Formula  Space group  System  Method  Result  observed
TiGeSi  F222  (110) surface, 4.2 Å film  PBE  average DOS within approximately ±0.2 eV of the Fermi level 0.471 states/eV per atom  -
Fe2B  I4/mcm, no. 140  (101) surface, 8.0 Å thick film  PBEsol  WF 4.41 eV  Fe2B (I4/mcm): work function 3.3 eV